Calculated properties

When an O atom (bonded to 3 Ga; 3.73 Å from the defect) at interstitial H (charge -1; as H on metal; nearest metals Ga at 1.6 Å, Ga at 1.9 Å, Ga at 2.8 Å, Ga at 2.9 Å and Ga at 2.9 Å) in non-crystalline Ga₂O₃ is calculated with HSE06 on r2SCAN geometries (remark: such values missed their lab check; a learned potential made the glass; usually not the lowest form at this charge), the C_Q (e²qQ/h) of ¹⁷O is 5.61 MHz.

We ran ωB97M-V//PBE0-D3(BJ) on the gas-phase reaction Al(CH3)Cl2 → AlCl2 + CH3 (remark: not checked against measurements) and found that its 298 K enthalpy of reaction is 359.0 kJ mol⁻¹.

We ran PBE0-D3(BJ) on gaseous SiH3Ph and found that its total dipole moment is 0.96 D, its HOMO level is -7.42 eV, its calculated HOMO/LUMO gap, ΔE_H-L is 6.66 eV, its ZPE is 303.2 kJ mol⁻¹, its S°(298 K) is 336 J/(mol K) and its strongest IR band position (harmonic) is 923 cm-1.

When Mo(321) with adsorbed SiHN(CH₃)₂ is calculated with rev-vdW-DF2, the net atoms-in-molecules (AIM) charge of the adsorbate is -0.52 e, the work-function difference between the surface with and without the adsorbate, one adsorbate per 1.11 nm² is -0.68 eV and the highest harmonic vibrational frequency of the adsorbate is 2996 cm-1.